Calculated properties

compound & system & functional & remark & result \\
\hline
GaAlAs$_{2}$ in the P-4m2 structure with 12.5% Mg occupancy of the Al sublattice (1.4×10²¹ cm⁻³) & ordered alloy, periodic dopants in charge state q = 0, undoped lattice parameters from r2SCAN, w/o SOC & LAK on r2SCAN geometries & not checked against measurements & ΔE$_{VBM}$ (doped minus undoped, host cores aligned) 0.117 eV; spectral weight retained by the valence band edge 95 %; VBM weight on Mg 0.9 %; CBM shift upon doping, with host-core alignment 0.070 eV; spectral weight P$_{Km}$(k) of the conduction band edge state 98 %; Mg-projected weight of the conduction-band edge 0.2 % \\
Y-doped GaAs (F-43m, 6.25% of Ga sites substituted, 1.4×10²¹ cm⁻³) & periodically repeated neutral dopants, lattice constants fixed at the undoped r2SCAN values, no SOC & TASK on r2SCAN geometries & not checked against measurements & ΔE$_{VBM}$ (doped minus undoped, host cores aligned) -0.111 eV; spectral weight retained by the valence band edge 95 %; VBM weight on Y 6.0 %; CBM shift upon doping, with host-core alignment 0.104 eV; spectral weight P$_{Km}$(k) of the conduction band edge state 84 %; Y-projected weight of the conduction-band edge 0.2 % \\
MgZnO$_{2}$ in space group Pmc2₁ with 3.12% Nb substitution on the Mg sublattice, 6.6×10²⁰ cm⁻³ & ordered alloy, periodic dopants in charge state q = 0, undoped lattice parameters from r2SCAN, w/o SOC & TASK on r2SCAN geometries & not checked against measurements & ΔE$_{VBM}$ (doped minus undoped, host cores aligned) -0.014 eV; spectral weight retained by the valence band edge 93 %; VBM weight on Nb 0.0 %; valence band edge spin splitting (minority minus majority) 0.001 eV; CBM shift upon doping, with host-core alignment -0.090 eV; spectral weight P$_{Km}$(k) of the conduction band edge state 97 % \\
crystalline InGaZnO$_{4}$ (R3m) containing 4.9×10²⁰ cm⁻³ of substitutional Ta on 4% of the Ga positions & layered Ga/Zn ordering, periodically repeated neutral impurities, r2SCAN lattice of the pure host crystal, spin-orbit coupling not included & LAK on r2SCAN geometries & not checked against measurements & ΔE$_{VBM}$ (doped minus undoped, host cores aligned) -0.010 eV; spectral weight retained by the valence band edge 91 %; VBM weight on Ta 0.0 %; CBM shift upon doping, with host-core alignment -0.010 eV; spectral weight P$_{Km}$(k) of the conduction band edge state 99 %; Ta-projected weight of the conduction-band edge 0.5 % \\
tin-doped InAlP$_{2}$ (P-4m2) containing 6.8×10²⁰ cm⁻³ of substitutional Sn_Al (6.25% of that sublattice) & ordered alloy, periodic dopants in charge state q = 0, undoped lattice parameters from r2SCAN, w/o SOC & HSE06 on r2SCAN geometries & not checked against measurements & ΔE$_{VBM}$ (doped minus undoped, host cores aligned) -0.023 eV; spectral weight retained by the valence band edge 99 %; VBM weight on Sn 0.6 %; valence band edge spin splitting (minority minus majority) 0.018 eV; CBM shift upon doping, with host-core alignment -0.031 eV; spectral weight P$_{Km}$(k) of the conduction band edge state 99 % \\
InSb (F-43m) with Bi on 3.12% of the Sb sites (4.5×10²⁰ cm⁻³) & periodic array of neutral dopants, at the undoped r2SCAN+rVV10 lattice, no spin-orbit coupling & TASK on r2SCAN geometries & not checked against measurements & ΔE$_{VBM}$ (doped minus undoped, host cores aligned) 0.017 eV; spectral weight retained by the valence band edge 100 %; VBM weight on Bi 2.8 %; CBM shift upon doping, with host-core alignment -0.030 eV; spectral weight P$_{Km}$(k) of the conduction band edge state 99 %; Bi-projected weight of the conduction-band edge 1.7 % \\
I-doped wurtzite CdSe (P6₃mc) with I on 2.78% of the Se sites (4.9×10²⁰ cm⁻³) & ordered neutral dopants, r2SCAN+rVV10 lattice parameters of the pristine host, spin-orbit coupling neglected & TASK on r2SCAN geometries & not checked against measurements & ΔE$_{VBM}$ (doped minus undoped, host cores aligned) -0.024 eV; spectral weight retained by the valence band edge 95 %; VBM weight on I 0.5 %; CBM shift upon doping, with host-core alignment -0.044 eV; spectral weight P$_{Km}$(k) of the conduction band edge state 99 %; I-projected weight of the conduction-band edge 0.6 % \\
V-substituted SiGe (F-43m, 1.56% V occupancy on the Ge site, 3.7×10²⁰ cm⁻³) & ordered alloy, periodic dopants in charge state q = 0, undoped lattice parameters from r2SCAN, w/o SOC & LAK on r2SCAN geometries & not checked against measurements & ΔE$_{VBM}$ (doped minus undoped, host cores aligned) -0.019 eV; spectral weight retained by the valence band edge 93 %; VBM weight on V 6.6 %; valence band edge spin splitting (minority minus majority) 0.061 eV; CBM shift upon doping, with host-core alignment 0.027 eV; spectral weight P$_{Km}$(k) of the conduction band edge state 90 % \\
hexagonal 2H-WSe$_{2}$ (P63/mmc) with W sites 4.17% occupied by Os (6.7×10²⁰ dopants/cm³) & bulk layered material, dopants in the neutral charge state, periodically repeated, pristine-host r2SCAN+rVV10 cell, C2v (mm2) point symmetry at the dopant site, without SOC & HSE06 on r2SCAN+rVV10 geometries & not checked against measurements & ΔE$_{VBM}$ (doped minus undoped, host cores aligned) -0.105 eV; spectral weight retained by the valence band edge 82 %; VBM weight on Os 3.7 %; CBM shift upon doping, with host-core alignment -0.057 eV; spectral weight P$_{Km}$(k) of the conduction band edge state 85 %; Os-projected weight of the conduction-band edge 7.3 % \\
ZnO (P63mc) with Hf on 6.25% of the Zn sites (2.6×10²¹ cm⁻³) & periodic array of neutral dopants, at the undoped r2SCAN lattice, site symmetry 3m, no spin-orbit coupling & r2SCAN & not checked against measurements; another form is close in energy, and other methods may prefer it & ΔE$_{VBM}$ (doped minus undoped, host cores aligned) 0.002 eV; spectral weight retained by the valence band edge 64 %; VBM weight on Hf 0.1 %; CBM shift upon doping, with host-core alignment -0.160 eV; spectral weight P$_{Km}$(k) of the conduction band edge state 94 %; Hf-projected weight of the conduction-band edge 2.6 % \\
crystalline InGaZnO$_{4}$ (R3m) containing 4.9×10²⁰ cm⁻³ of substitutional F on 1% of the O positions & layered crystal, Ga and Zn never sharing a layer, neutral dopant supercell, 3m site bonded to 1 Ga and 3 Zn, cell not relaxed after doping (undoped r2SCAN lattice), no spin-orbit & LAK on r2SCAN geometries & not checked against measurements; another form is close in energy, and other methods may prefer it & ΔE$_{VBM}$ (doped minus undoped, host cores aligned) -0.028 eV; spectral weight retained by the valence band edge 92 %; VBM weight on F 0.1 %; CBM shift upon doping, with host-core alignment -0.031 eV; spectral weight P$_{Km}$(k) of the conduction band edge state 99 %; F-projected weight of the conduction-band edge 0.2 % \\
hexagonal SiC (4H, P6₃mc) with 1.3×10²¹ Se atoms/cm³ occupying 2.78% of the C positions & periodic dopant array (neutral), hexagonal site, first shell 4 Si, lattice not relaxed for doping (undoped r2SCAN), Cs point group at the site, without SOC & TASK on r2SCAN geometries & not checked against measurements; another form is close in energy, and other methods may prefer it & ΔE$_{VBM}$ (doped minus undoped, host cores aligned) -0.002 eV; spectral weight retained by the valence band edge 92 %; VBM weight on Se 6.9 % \\
In2O3 (Ia-3) with Pb on 6.25% of the In sites (1.9×10²¹ cm⁻³) & periodic array of neutral dopants, site beside 6 O, at the undoped r2SCAN lattice, site symmetry 2, no spin-orbit coupling & LAK on r2SCAN geometries & not checked against measurements; another form is close in energy, and other methods may prefer it; its carriers are neither clearly free nor bound & ΔE$_{VBM}$ (doped minus undoped, host cores aligned) -0.039 eV; spectral weight retained by the valence band edge 99 %; VBM weight on Pb 0.4 %; valence band edge spin splitting (minority minus majority) 0.033 eV \\
Ge-doped BAs (F-43m, 6.25% of As sites substituted, 2.3×10²¹ cm⁻³) & periodically repeated neutral dopants, lattice constants fixed at the undoped r2SCAN values, no SOC & HSE06 on r2SCAN geometries & not checked against measurements & ΔE$_{VBM}$ (doped minus undoped, host cores aligned) 0.324 eV; spectral weight retained by the valence band edge 96 %; VBM weight on Ge 6.6 %; CBM shift upon doping, with host-core alignment 0.150 eV; spectral weight P$_{Km}$(k) of the conduction band edge state 99 %; Ge-projected weight of the conduction-band edge 2.6 % \\
β-Ga$_{2}$O$_{3}$ (space group C2/m) doped with 1.6×10²¹ cm⁻³ Mn (4.17% substitution on the Ga sublattice) & ordered neutral dopants, site CN = 6 (O neighbors), undoped-host lattice (r2SCAN), site sym. m, w/o SOC & r2SCAN & not checked against measurements; another form is close in energy, and other methods may prefer it & ΔE$_{VBM}$ (doped minus undoped, host cores aligned) 0.002 eV; spectral weight retained by the valence band edge 97 %; VBM weight on Mn 4.5 %; valence band edge spin splitting (minority minus majority) 0.022 eV; CBM shift upon doping, with host-core alignment 0.107 eV; spectral weight P$_{Km}$(k) of the conduction band edge state 97 % \\
hexagonal SiC (4H, P6₃mc) with 3.0×10²¹ S atoms/cm³ occupying 6.25% of the C positions & periodic supercell, dopant charge state q = 0, h site next to 4 Si, undoped r2SCAN cell parameters, site point group 3m, SOC not included & r2SCAN & not checked against measurements; the structure may be peculiar to so small a cell; another form is close in energy, and other methods may prefer it & ΔE$_{VBM}$ (doped minus undoped, host cores aligned) -0.089 eV; spectral weight retained by the valence band edge 95 %; VBM weight on S 13 % \\
hexagonal 2H-WS$_{2}$ (P63/mmc) with S sites 1% occupied by Cl (3.7×10²⁰ dopants/cm³) & bulk layered, fixed cell of the undoped crystal (r2SCAN+rVV10), periodic neutral dopants, mirror-only m site, SOC excluded & r2SCAN on r2SCAN+rVV10 geometries & not checked against measurements; another form is close in energy, and other methods may prefer it & ΔE$_{VBM}$ (doped minus undoped, host cores aligned) -0.008 eV; spectral weight retained by the valence band edge 99 %; VBM weight on Cl 0.1 %; valence band edge spin splitting (minority minus majority) 0.009 eV; CBM shift upon doping, with host-core alignment -0.031 eV; spectral weight P$_{Km}$(k) of the conduction band edge state 80 % \\
As-doped ZnTe (F-43m, 6.25% of Te sites substituted, 1.1×10²¹ cm⁻³) & ordered neutral dopants, r2SCAN+rVV10 lattice parameters of the pristine host, spin-orbit coupling neglected & HSE06 on r2SCAN geometries & not checked against measurements & ΔE$_{VBM}$ (doped minus undoped, host cores aligned) 0.132 eV; spectral weight retained by the valence band edge 97 %; VBM weight on As 6.5 %; CBM shift upon doping, with host-core alignment 0.004 eV; spectral weight P$_{Km}$(k) of the conduction band edge state 99 %; As-projected weight of the conduction-band edge 3.5 % \\
F-43m CdTe containing 4.5×10²⁰ cm⁻³ of P_Te defects (3.12% of Te sites) & ordered neutral dopants, r2SCAN+rVV10 lattice parameters of the pristine host, spin-orbit coupling neglected & LAK on r2SCAN geometries & not checked against measurements & ΔE$_{VBM}$ (doped minus undoped, host cores aligned) 0.050 eV; spectral weight retained by the valence band edge 97 %; VBM weight on P 3.9 %; CBM shift upon doping, with host-core alignment 0.021 eV; spectral weight P$_{Km}$(k) of the conduction band edge state 100 %; P-projected weight of the conduction-band edge 1.5 % \\
Cd-doped SiGe (F-43m, 6.25% of Si sites substituted, 1.5×10²¹ cm⁻³) & ordered alloy, periodic dopants in charge state q = 0, undoped lattice parameters from r2SCAN, w/o SOC & TASK on r2SCAN geometries & not checked against measurements & ΔE$_{VBM}$ (doped minus undoped, host cores aligned) 0.547 eV; spectral weight retained by the valence band edge 71 %; VBM weight on Cd 9.9 %; CBM shift upon doping, with host-core alignment 0.163 eV; spectral weight P$_{Km}$(k) of the conduction band edge state 94 %; Cd-projected weight of the conduction-band edge 2.1 % \\
F-43m InSb containing 4.5×10²⁰ cm⁻³ of Si_In defects (3.12% of In sites) & ordered neutral dopants, r2SCAN+rVV10 lattice parameters of the pristine host, spin-orbit coupling neglected & TASK on r2SCAN geometries & not checked against measurements & ΔE$_{VBM}$ (doped minus undoped, host cores aligned) -0.051 eV; spectral weight retained by the valence band edge 98 %; VBM weight on Si 0.2 %; CBM shift upon doping, with host-core alignment -0.163 eV; spectral weight P$_{Km}$(k) of the conduction band edge state 92 %; Si-projected weight of the conduction-band edge 3.3 % \\
4H-SiC (P63mc) with Mg on 1.56% of the C sites (7.6×10²⁰ cm⁻³) & periodic array of neutral dopants, site beside 4 Si (hexagonal), at the undoped r2SCAN lattice, site symmetry m, no spin-orbit coupling & LAK on r2SCAN geometries & not checked against measurements; another form is close in energy, and other methods may prefer it & ΔE$_{VBM}$ (doped minus undoped, host cores aligned) -0.086 eV; spectral weight retained by the valence band edge 89 %; VBM weight on Mg 0.2 %; valence band edge spin splitting (minority minus majority) 0.019 eV; CBM shift upon doping, with host-core alignment 0.084 eV; spectral weight P$_{Km}$(k) of the conduction band edge state 84 % \\
F-43m GaSb containing 5.5×10²⁰ cm⁻³ of Be_Ga defects (3.12% of Ga sites) & ordered neutral dopants, r2SCAN+rVV10 lattice parameters of the pristine host, spin-orbit coupling neglected & TASK on r2SCAN geometries & not checked against measurements & ΔE$_{VBM}$ (doped minus undoped, host cores aligned) 0.049 eV; spectral weight retained by the valence band edge 99 %; VBM weight on Be 0.4 %; CBM shift upon doping, with host-core alignment 0.093 eV; spectral weight P$_{Km}$(k) of the conduction band edge state 98 %; Be-projected weight of the conduction-band edge 0.4 % \\
rutile GeO2 (P42/mnm) with Ti on 4.17% of the Ge sites (1.5×10²¹ cm⁻³) & periodic array of neutral dopants, at the undoped r2SCAN lattice, no spin-orbit coupling & r2SCAN & not checked against measurements & ΔE$_{VBM}$ (doped minus undoped, host cores aligned) -0.005 eV; spectral weight retained by the valence band edge 100 %; VBM weight on Ti 0.1 %; CBM shift upon doping, with host-core alignment 0.180 eV; spectral weight P$_{Km}$(k) of the conduction band edge state 72 %; Ti-projected weight of the conduction-band edge 19 % \\